CaBi6S4 (P-3m1) (gap: HSE06) was studied in r²SCAN, with independent particles, where its thickness needed to block 193 nm light to OD 3 equals 70 nm, its film refractive index at 193 nm equals 0.96 and its film k at 193 nm equals 1.61.